r2SCAN predicts that Al4Co2O9 (P-3) has a net spin moment of 0.00 μB/atom.

PBEsol, with HSE06's band energies predicts that MgCdSi2As2P2 (P1) (carriers: holes) (remark: not converged) has a μh (best axis, full matrix elements) of 490 cm²/(V s).

r2SCAN gives the (111) surface of ScSbO4 (P21212) a surface energy γ of 1.47 J m-2.

HSE06, with r²SCAN's spin-orbit correction predicts that cubic spinel GeO4Zn2 (wavelength: 266, thickness: 1200, diameter: 40, bias: 3, gap: HSE06, bands: semilocal) has a calculated photodiode band gap of 3.46 eV.

r²SCAN+rVV10 gives O6Te2Zr (P2_1/c) a heat of formation of -1.98 eV/atom.

r²SCAN+rVV10 gives Ca2TeIBr (R3m) a calculated band gap of 2.64 eV.

HSE06 gives Ba3Cu2Se8Sn2 (Fdd2) a calculated direct band gap of 2.15 eV, a theoretical density of 5.30 g/cm3 and a decomposition energy ΔEd (compound minus competing phases) of 12 meV atom⁻¹.

anisotropic Eliashberg theory in r²SCAN predicts that N3YZr2 (P-3m1) (spin-orbit: if heavy) has a superconducting transition temperature from anisotropic Eliashberg theory in r2SCAN, including any correction for spin-orbit coupling of 9.2 K.

r²SCAN+rVV10 gives BiSb (Fm-3m) a current spin polarization (I_maj − I_min)/(I_maj + I_min) of 0.00 %, a root-mean-square Fermi speed ⟨v_F²⟩^(1/2) of 9.84 10⁵ m/s, a lowest intraband plasma frequency over all polarization directions of 5.33 eV, a resistivity × mean free path (ρλ) of 19.1 10⁻¹⁶ Ω m², a resistivity × electron MFP, best axis of 19.1 10⁻¹⁶ Ω m² and a (ρλ)_max (worst axis) of 19.1 10⁻¹⁶ Ω m².

r²SCAN, averaged at 300 K, over all directions gives Al3InO6 (Pna2_1) an avg. mh* of 7.61 mₑ.

r2SCAN predicts that BaO3 (Aea2) has a maximum thickness-mode coupling k_t² for longitudinal bulk acoustic waves of 7.0 %, a maximum longitudinal piezoelectric coefficient d33 of 12.5 pC/N, a piezoelectric coefficient e33 along the direction of its maximum of 0.60 C/m2, a maximum effective transverse piezoelectric coefficient e31,f of 0.72 C/m2, a g33,max of 167.2 mV m/N and a maximum energy harvesting figure of merit e31,f²/ε of 7.6 GPa.

r2SCAN gives GaRaSi5 (Pnma) a net spin moment of 0.00 μB/atom.